Simulation summary

TaPt2Se2S3Te (space group Cm) by BEEF-vdW → formation enthalpy -0.46 eV atom⁻¹
In2Al4P3Sb3 (space group P3m1) by LDA (remark: doubtful: it includes the strain energy of another functional's geometry) → formation enthalpy -0.23 eV atom⁻¹
NaBaBO3 (space group C2/m) by r2SCAN → formation enthalpy -2.74 eV atom⁻¹
Li2GaF5 (space group P4/mmm) by PBEsol → formation enthalpy -2.51 eV atom⁻¹